Compound, Symmetry, Functional, Calculated band gap [eV]
Ta3Zn, Pmm2, vdW-DF-cx, 0.00